[RPBE] Ti segregated at the fcc Cu Σ5 (310)[001] symmetric tilt GB, areal solute density 1.24 atoms/nm² (remark: the same calculation in r2SCAN missed its lab check): min. E_seg, E(most stable segregation site) − E(most stable site in bulk Cu) = -0.65 eV
[r2SCAN] Al8Mo3 [C2/m], V(Mo) center, angle between the a and c axes of 101° (remark: not checked against measurements; a lower path may exist; uses lower magnetic states in which it wasn't relaxed): migration volume along b = 0.9 Å3, Vineyard prefactor for migration along b = 380 THz, absolute value of the imaginary vibrational frequency of the transition state for the hop along b = 2.3 THz
[HSE06] LuGe2 [Cmcm] (remark: not checked against measurements): total Fermi surface area, summed over both spins = 23.6 Å⁻², ⟨vF⟩ = 9.99 ×10⁵ m/s, Fermi-level DOS per atom = 0.331 states/(eV atom)
[PBE0-D3(BJ)//ωB97X-D3(BJ)] electron-impact dissociative attachment of RhH2Cl gas forming RhHCl and H⁻ (remark: not checked against measurements; a species has a lower, rearranged form): Eth (thermochemical, 0 K) = 2.02 eV